Computed values

## CsEuTe₂ [P6₃/mmc, hexagonal], +2.4% axial strain in the [0001] direction
PBEsol results
mean transverse strain: -1.017 %